ScLuTe3 (Cmc2_1, No. 36) was studied in HSE06+D3(BJ), where its calculated energy band gap equals 0.99 eV.
ordered Sn0.25Ge0.25Si0.5O2 (P2/m, No. 10) was studied in BLYP, where its calculated energy band gap equals 1.81 eV.
Cs5AgCl4 (I4/mmm, No. 139) (uniaxial [001] strain of +1.6%, laterally clamped) was studied in HSE06, where its calculated energy band gap equals 1.89 eV.
HfGa2Al3 (P-4m2, No. 115) was studied in LDA (VWN), where its calculated energy band gap equals 0.00 eV.
Within HSE06, Rb2AuI (P4/mmm, No. 123) is found to have a calculated energy band gap of 1.93 eV.
Within r2SCAN, HgZn3S4 (Amm2) is found to have a calculated energy band gap of 1.50 eV.
La5YAu4Hg2 (I4mm, No. 107) was studied in HSE06, where its calculated energy band gap equals 0.00 eV.
ordered Rb0.5K0.5AuSe0.25S0.75 (Imm2, No. 44) was studied in RS-DDH, where its calculated energy band gap equals 3.46 eV.